First-principles data

reaction Mo(acac)3* + H* → Mo(acac)2* + Hacac* on Mo(110), Hacac: acetylacetone (enol), acac: acetylacetonate by optB88-vdW//rev-vdW-DF2 (remark: the same calculation in rev-vdW-DF2 missed its lab check; the saddle is only one stage's, and another may be higher; a much lower path may exist; DFT didn't follow the whole path) → transition-state energy relative to the separately adsorbed reactants 2.14 eV